{"formula": "CaMn(SeO4)2", "sg": "#148", "xc": "r2SCAN + SOC", "magnetocrystalline anisotropy constant [MJ/m³]": -0.096, "magnetocrystalline anisotropy (MCA) [meV per magnetic atom]": -0.091, "spin-only saturation magnetization μ₀M_s [T]": 0.39}
{"formula": "PdCr6S8", "sg": "#148", "xc": "DFT-r2SCAN", "Vzz(Cr) [×10²¹ V/m²]": 1.90, "Cr quadrupolar asymmetry parameter ηQ": 0.43, "magnitude of e²qQ/h at the Cr site [MHz]": 6.89, "highest Cr NQR frequency [MHz]": 3.55}
{"formula": "La2FeGeO6", "sg": "P-1", "xc": "r2SCAN+U", "NN Ge–O separation [Å]": 1.89, "NN Fe–O separation [Å]": 2.04, "NN La–O separation [Å]": 2.40}
{"formula": "Na3P3O9·6H2O", "sg": "#2", "xc": "r2SCAN+rVV10", "ΔE(VB1–VB2) [eV]": 0.11}